Simulation summary

wurtzite BeO, magnesium replacing beryllium, uncharged
functional: DFT-HSE06
Mg self-force constant along the softest principal axis: 20.0 eV/Å²
middle eigenvalue of the on-site force-constant matrix of Mg: 23.6 eV/Å²
maximum principal value of the onsite force-constant tensor Φii of the magnesium atom: 23.6 eV/Å²

zinc-blende GaAs [F-43m], interstitial Al, charge +1
functional: DFT-PBEsol
Al self-force constant along the softest principal axis: 7.1 eV/Å²
middle eigenvalue of the on-site force-constant matrix of Al: 7.1 eV/Å²
maximum principal value of the onsite force-constant tensor Φii of the aluminum atom: 12.0 eV/Å²

Lu-doped wurtzite Al0.75Sc0.25N with Lu on 2.08% of cation sites, fully relaxed Al35Sc12LuN48 supercell, one special quasi-random structure
functional: DFT (LDA)
remark: not checked against measurements
a lattice parameter: 3.213 Å
cell length c: 4.954 Å

a-InGaZnO (In:Ga:Zn = 2:2:1), O atom (bonded to 2 In and 1 Ga at 1.81 to 2.24 Å), melt-quench model no. 5, without defects
functional: r2SCAN with semicore states
remark: such values missed their lab check; a learned potential made the glass
¹⁷O quadrupole coupling constant (C_Q): 4.83 MHz